DFT results

| compound | symmetry | system | functional | share of the lattice thermal conductivity that is tunnelling between modes at 300 K by the Boltzmann equation in r2SCAN, with one element's mass changed [%] | share of the heat-carrying phonons' scattering that is by four-phonon collisions at 300 K by the Boltzmann equation in r2SCAN, with one element's mass changed [%] | free path beyond which half of the heat is carried at 300 K by the Boltzmann equation in r2SCAN, with one element's mass changed [nm] | lattice thermal conductivity along a at 300 K by the Boltzmann equation in r2SCAN, with one element's mass changed [W/(m K)] | lattice thermal conductivity along b at 300 K by the Boltzmann equation in r2SCAN, with one element's mass changed [W/(m K)] | lattice thermal conductivity along c at 300 K by the Boltzmann equation in r2SCAN, with one element's mass changed [W/(m K)] |
|---|---|---|---|---|---|---|---|---|---|
| magnesium mercury cadmium telluride MgHg2CdTe4 | I-42m, tetragonal | temperature: 300, mass of: Hg, mass: 112.4 | Boltzmann equation in r²SCAN, with Hg's mass set to 112.4 | 8.75 | 34.4 | 31.7 | 1.12 | 1.12 | 0.99 |
| Mg2Sn2As3P | C2 | temperature: 300, mass of: P, mass: 74.9 | Boltzmann equation in r²SCAN, with P's mass set to 74.9 | 0.55 | 9.1 | 229.0 | 14.17 | 13.25 | 12.67 |
| lutetium gold oxide LuAuO2 | R-3m, rhombohedral | temperature: 300, mass of: Au, mass: 63.5 | Boltzmann equation in r²SCAN, with Au's mass set to 63.5 | 1.02 | 24.7 | 177.1 | 11.61 | 11.61 | 11.61 |
| zinc platinum oxide ZnPt3O6 | Cmmm, orthorhombic | temperature: 300, mass of: Zn, mass: 1.0 | Boltzmann equation in r²SCAN, with Zn's mass set to 1 | 0.00 | 4.0 | 186.2 | 61.88 | 47.03 | 88.19 |
| clinopyroxene CaZnGe2O6 | C2/c | temperature: 300, mass of: Zn, mass: 24.3 | Boltzmann equation in r²SCAN, with Zn's mass set to 24.3 | 12.65 | 7.6 | 20.1 | 4.10 | 3.32 | 5.71 |
| RbGe3As3 | Pnma | temperature: 300, mass of: Rb, mass: 39.1 | Boltzmann equation in r²SCAN+rVV10, with Rb's mass set to 39.1 | 3.51 | 8.8 | 22.0 | 1.42 | 6.43 | 0.49 |
| OTeZr | P4/nmm, tetragonal | temperature: 300, mass of: O, mass: 128.0 | Boltzmann equation in r²SCAN+rVV10, with O's mass set to 128 | 1.50 | 3.5 | 59.3 | 10.67 | 10.67 | 1.86 |
| LiNbO3-type O3SnZn | - | temperature: 300, mass of: Zn, mass: 24.3 | Boltzmann equation in r²SCAN, with Zn's mass set to 24.3 | 4.00 | 10.0 | 56.8 | 9.30 | 9.30 | 10.44 |
| BeCu2GeTe4 | I-4, tetragonal | temperature: 300, mass of: Cu, mass: 200.0 | Boltzmann equation in r²SCAN+rVV10, with Cu's mass set to 200 | 0.86 | 10.1 | 352.6 | 5.08 | 5.08 | 4.99 |
| magnesium mercury telluride MgHg3Te4 | P-43m, cubic | temperature: 300, mass of: Hg, mass: 65.4 | Boltzmann equation in r²SCAN, with Hg's mass set to 65.4 | 10.70 | 40.3 | 18.6 | 1.10 | 1.10 | 1.10 |
| magnesium gallium telluride MgGa2Te4 | I-4, tetragonal | temperature: 300, grain: 20, mass of: Mg, mass: 112.4 | Boltzmann equation in r²SCAN, with Mg's mass set to 112.4 | 1.17 | 8.5 | 84.5 | 3.28 | 3.28 | 4.16 |
| O9Rb2Si3Ti | P63/m, hexagonal | temperature: 300, mass of: Rb, mass: 10.0 | Boltzmann equation in r²SCAN, with Rb's mass set to 10 | 16.01 | 12.6 | 23.4 | 3.13 | 3.13 | 4.81 |
| Be4SeTe3 | P-43m, cubic | temperature: 300, mass of: Be, mass: 24.3 | Boltzmann equation in r²SCAN+rVV10, with Be's mass set to 24.3 | 0.00 | 11.0 | 191.1 | 42.82 | 42.82 | 42.82 |
| defect chalcopyrite Ga2Te4Zn | - | temperature: 300, mass of: Zn, mass: 300.0 | Boltzmann equation in r²SCAN, with Zn's mass set to 300 | 1.00 | 7.0 | 117.1 | 3.43 | 3.43 | 3.27 |
| Cd2SSe | P3m1, trigonal | temperature: 300, mass of: Se, mass: 127.6 | Boltzmann equation in r²SCAN+rVV10, with Se's mass set to 127.6 | 1.12 | 29.8 | 71.7 | 5.21 | 5.21 | 4.36 |
| cadmium zinc tin arsenide CdZnSn2As4 | I-4, tetragonal | temperature: 300, mass of: Cd, mass: 200.6 | Boltzmann equation in r²SCAN+rVV10, with Cd's mass set to 200.6 | 0.89 | 15.1 | 261.6 | 7.84 | 7.84 | 7.44 |